Within r2SCAN molecular dynamics, the recoil ejection of HfF from the surface of amorphous HfO₂ with 6.7 OH per 100 Å², then with 1.7 OH per 100 Å² replaced by F (recoil: 17.91 eV to whole HfF, direction: outward normal, Hf-O bonds to surface: 5, depth of group's Hf below highest atom: 3.22 Å, cell: 1.19 nm², temperature: 0 K, one trajectory) (remark: may be off, as the trajectory didn't conserve energy well; a learned potential made the glass) is found to have a HfFO(OH) desorption angle, measured from the normal as it comes clear of 16 degrees, an in-plane translational energy of HfFO(OH) on leaving the surface of 0.19 eV, a kinetic part of the HfFO(OH) rovibrational energy at escape of 0.84 eV, a substrate kinetic energy as HfFO(OH) escapes from the surface of 2.80 eV and a maximum atomic displacement in the slab as the HfFO(OH) clears the surface of 0.72 Å.
Within r2SCAN molecular dynamics, the recoil ejection of Si(CH3) from the surface of Si-CH₃-capped amorphous SiO₂ with 4.1 groups per nm² (recoil: 30.63 eV to whole Si(CH₃), direction: outward normal, Si-O bonds to surface: 3, depth of group's Si below highest atom: 2.25 Å, cell: 1.45 nm², temperature: 0 K, one trajectory) (remark: a learned potential made the glass) is found to have a SiO desorption angle, measured from the normal as it comes clear of 50 degrees, an in-plane translational energy of SiO on leaving the surface of 0.69 eV, a kinetic part of the SiO rovibrational energy at escape of 1.10 eV, a substrate kinetic energy as SiO escapes from the surface of 2.93 eV and a maximum atomic displacement in the slab as the SiO clears the surface of 2.01 Å.
Within r2SCAN molecular dynamics, the recoil ejection of MoN from the surface of initially bare Mo(110), then modified (added N: 7.2 per nm²) (kick along the outward normal to the group MoN as a whole with ligands that it shared with its neighbours, which has 10 Mo-Mo, 1 Mo-N and 2 N-Mo bonds to the surface and whose Mo lies 1.01 Å below the highest atom, 0.84 nm² cell at 0 K, one trajectory after a recoil of 16.71 eV) is found to have a polar emission angle as the Mo comes clear of the surface of 23 degrees, a lateral kinetic energy of the Mo atom as it clears the surface of 0.44 eV, a lattice kinetic energy as the departing Mo atom clears the slab of 1.77 eV and a greatest atomic displacement in the substrate at the instant the recoiling Mo escapes of 1.48 Å.